Crystal & Space group & System & Functional & Remark & Result \\
\hline
C$_{3}$Si$_{2}$ & R3m, rhombohedral & (0001) biaxial strain, ε$_{∥}$ = +1.5%, ε$_{⊥}$ = 0 & MEAM (force field) & - & energy difference ΔE with respect to the unstrained lattice 5.977 meV/atom; average of the two in-plane principal stresses (tension taken as positive) 6.946 GPa \\
CrPdO$_{2}$ & C2/m, monoclinic & [010] axis strained uniaxially by -3% & PET-OMat-S (machine-learned potential) & doubtful: it relaxed to a cell whose proportions differ from the given one's by over 8% & energy difference ΔE with respect to the unstrained lattice 6.564 meV/atom; σ (uniaxial, tension positive) -6.029 GPa \\